First-principles data

Compound  Symmetry  Case  Theory  Nearest-neighbour distance dNN of Si (neighbour: O), charge +2 [Å]  Δr(Si) from the lattice site, q = +2 [Å]
ordered Mg0.5Zn0.5O  #26  Si-on-O substitution, ordered alloy structure, 2a position with a local environment of 2 Mg and 2 Zn, site–neighbour distances averaging 1.98 Å  r2SCAN meta-GGA  1.69  2.17